Simulation summary

manganese(III) carbonate [P1] by r2SCAN+U => Bader partial charge averaged over Mn sites 1.90 e, Bader partial charge averaged over C sites 2.40 e, Bader partial charge averaged over O sites -1.22 e
Ni₂SbTe [Pbcm] by r2SCAN => Bader partial charge averaged over Ni sites -0.06 e, Bader partial charge averaged over Sb sites 0.20 e, Bader partial charge averaged over Te sites -0.09 e
BaMg₂Zn₉ [R3̄m] by r2SCAN => Bader partial charge averaged over Ba sites 1.05 e, Bader partial charge averaged over Mg sites 1.53 e, Bader partial charge averaged over Zn sites -0.46 e
In6SnBi2 [C2/m] by r2SCAN+rVV10 => Bader partial charge averaged over In sites 0.12 e, Bader partial charge averaged over Sn sites -0.18 e, Bader partial charge averaged over Bi sites -0.29 e
MgMn₆SiO₁₂ [I4₁/acd] by r2SCAN+U => Bader partial charge averaged over Mg sites 1.77 e, Bader partial charge averaged over Mn sites 1.85 e, Bader partial charge averaged over Si sites 3.32 e, Bader partial charge averaged over O sites -1.35 e
Fe₅Pd₂Pt₅ [C2/m] by r2SCAN => Bader partial charge averaged over Fe sites 0.69 e, Bader partial charge averaged over Pd sites -0.11 e, Bader partial charge averaged over Pt sites -0.65 e
MgHfF6 [Fm-3m] by r2SCAN => Bader partial charge averaged over Mg sites 1.81 e, Bader partial charge averaged over Hf sites 2.95 e, Bader partial charge averaged over F sites -0.79 e
La₂PdN₂ [I4/mmm] by r2SCAN => Bader partial charge averaged over La sites 1.77 e, Bader partial charge averaged over Pd sites -0.34 e, Bader partial charge averaged over N sites -1.60 e
HgInAlTe4 [I-4] by r2SCAN+rVV10 => Bader partial charge averaged over Hg sites 0.16 e, Bader partial charge averaged over In sites 0.81 e, Bader partial charge averaged over Al sites 1.98 e, Bader partial charge averaged over Te sites -0.74 e
SrPtGa₂Ge [Imm2] by r2SCAN => Bader partial charge averaged over Sr sites 1.38 e, Bader partial charge averaged over Pt sites -1.13 e, Bader partial charge averaged over Ga sites 0.09 e, Bader partial charge averaged over Ge sites -0.43 e
Sc₂Rh₅CuB₂ [P4/mbm] by r2SCAN => Bader partial charge averaged over Sc sites 1.65 e, Bader partial charge averaged over Rh sites -0.62 e, Bader partial charge averaged over Cu sites 0.02 e, Bader partial charge averaged over B sites -0.11 e
PbAs₄Te₇ [P3̄m1] by r2SCAN+rVV10 => Bader partial charge averaged over Pb sites 0.65 e, Bader partial charge averaged over As sites 0.21 e, Bader partial charge averaged over Te sites -0.21 e